First-principles data

A nearest-neighbor Ge_Al–V_Al pair in corundum (Al2O3) (ground-state structure at each charge state q) was studied in r2SCAN (remark: the supercell may bias an open shell's anisotropy; not checked against measurements), where its algebraically smallest eigenvalue of P_ij, the elastic dipole tensor, in the -1 charge state with E_F at the valence-band edge (positive if the crystal expands) equals 4.2 eV, its middle of the three eigenvalues of the elastic dipole P, charge state q = -1, Fermi level pinned at the VBM, P > 0 for expansion equals 6.0 eV and its largest principal elastic dipole component, q = -1, Fermi level referenced to and set at the VBM (positive sign for lattice dilation) equals 7.4 eV.
A nearest-neighbor S_O–Sr_Hf pair in monoclinic HfO2 (P21/c) (ground-state structure at each charge state q) was studied in r2SCAN (remark: not checked against measurements), where its algebraically smallest eigenvalue of P_ij, the elastic dipole tensor, in the -2 charge state with E_F at the valence-band edge (positive if the crystal expands) equals 10.3 eV, its middle of the three eigenvalues of the elastic dipole P, charge state q = -2, Fermi level pinned at the VBM, P > 0 for expansion equals 29.4 eV and its largest principal elastic dipole component, q = -2, Fermi level referenced to and set at the VBM (positive sign for lattice dilation) equals 40.6 eV.